Computed values

We ran PET-MAD-S 1.6 (machine-learned potential) on the (110) ZrAu₂Ga surface in Fm3̄m (7.0-Å-thick slab) and found that its γ_surf is 1.21 J m-2.

We ran DFT-PBEsol on a neutral missing Ca atom (v_Ca) in Ca₂Ni₄InSb₃ in P4̄m2 (30-atom supercell, referenced to the pure elements) and found that its defect formation energy is 3.28 eV.

When the (100) MnPdNiGa surface in I4̄m2 (9.5-Å-thick slab) is calculated with DFT-r2SCAN, the γ_surf is 1.66 J m-2.

We ran r²SCAN+D3(BJ)-ATM on Sb substituting for Si (Sb_Si) in CaSiN₂ in I4̄2d (1 of 16 replaced) (remark: doubtful: it includes the strain energy of another functional's geometry) and found that its energy of substitution is 6.50 eV.

We ran DFT-r2SCAN on the (101̄0) Sc₃ZnAl₃Ge₂ surface in P6̄2m (5.9-Å-thick slab) and found that its density of electronic states g(E) within roughly 0.2 eV on either side of the Fermi level is 0.374 states/eV per atom.

We ran DFT-PBEsol on Mg substituting for Si (Mg_Si) in Ta₂Si in I4/mcm (12.5% Mg doping) and found that its density of electronic states g(E) within roughly 0.4 eV on either side of the Fermi level is 0.614 states/eV per atom.

When As substituting for Si (As_Si) in Ge₈SiC in Imm2 (1 of 5 replaced) is calculated with r²SCAN+rVV10, the density of electronic states g(E) within roughly 0.4 eV on either side of the Fermi level is 0.107 states/eV per atom.

When the (001) KAgF₃ surface in Pnma (12.0-Å-thick slab) is calculated with DFT-PBEsol, the density of electronic states g(E) within roughly 0.2 eV on either side of the Fermi level is 0.235 states/eV per atom.

We ran HISS on Cu substituting for Au (Cu_Au) in BaAu₂Sn in P6₃/mmc (6.25% Cu doping) and found that its density of electronic states g(E) within roughly 0.4 eV on either side of the Fermi level is 0.337 states/eV per atom.

When the (010) ordered MoP₁.₅As₀.₅ surface in Cm (9.4-Å-thick slab) is calculated with DFT-r2SCAN, the work function is 4.33 eV.

We ran DFT-PBEsol on the (101) Mg₂Zr₂Zn surface in I4/mmm (9.3-Å-thick slab) and found that its γ_surf is 1.67 J m-2.

We ran mBEEF on Te substituting for P (Te_P) (site 3 of 3) in In₅AlP₆ in C2 (1 of 18 replaced) and found that its calculated widest DOS gap near the Fermi level EF is 1.393 eV and its calculated HOMO-LUMO gap is 0.000 eV.

We ran DFT-HSE06 on the (112̄0) ordered LaTe₀.₇₅S₀.₂₅ surface in R3̄m (10.9-Å-thick slab) (remark: doubtful: it includes the strain energy of another functional's geometry) and found that its γ_surf is 0.77 J m-2.

When a neutral Al antisite on the Ir site (Al_Ir) in IrRh₄Al₅ in P4/mmm (simulation box of 40 atoms) is calculated with DFT-HSE06, the density of electronic states g(E) within roughly 0.4 eV on either side of the Fermi level is 0.219 states/eV per atom.

When In4GaB3Sb8 in P3m1 is calculated with DFT-PBEsol, the heat of formation is 0.32 eV atom⁻¹.

When MnFeAs in F-43m is calculated with PET-OMat-S (machine-learned potential), the heat of formation is -0.15 eV atom⁻¹.

We ran rev-vdW-DF2 on a 2D sheet of BiSbSeTe₂ in R3̄m (2 monolayers) and found that its electron affinity (EA) is 4.82 eV.

We ran DFT-r2SCAN on Mn₂Al₅Cd₇ in C2 and found that its heat of formation is 0.11 eV atom⁻¹.

We ran DFT-HSE06 on Li substituting for Al (Li_Al) in Co₂AlSi₂ in P3̄m1 (25% Li doping) and found that its density of electronic states g(E) within roughly 0.4 eV on either side of the Fermi level is 0.318 states/eV per atom.

We ran DFT-PBEsol on ordered CaPbTe₁.₅S₀.₅ in I4/mmm (remark: doubtful: the cell and its end members may not have kept one structure) and found that its mixing energy relative to CaPbTe₂ and CaPbS₂ in the P4/mmm structure is 44.03 meV/atom.

When In2Al3P3As2 in Cm is calculated with SG4, the bulk modulus B0 is 74 GPa.

When Mg substituting for Ti (Mg_Ti) (next to 8 Mn) in Ti₄Mn₃Fe in P4/mmm (1 of 16 replaced) is calculated with DFT-r2SCAN (remark: doubtful), the length of lattice vector a is 3.030 Å, the lattice parameter c is 12.51 Å, the average distance from the impurity site to the 8 nearest atoms is 2.763 Å and the relative variation of the volume per atom is 5.881 %.

We ran DFT-PBEsol on the (110) BaCaZnIn surface in F4̄3m (13.9-Å-thick slab) and found that its mean nearest-neighbour (NN) spacing is 3.238 Å, its slab thickness d between the centres of the outermost atoms is 11.73 Å and its shortest interatomic distance d_min is 3.144 Å.

We ran DFT-HSE06 on a (110) thin film of CrMnAl₂ (roughly 10 Å in thickness, outermost Al sites occupied by Cd) and found that its calculated VBM–CBM gap is 0.00 eV.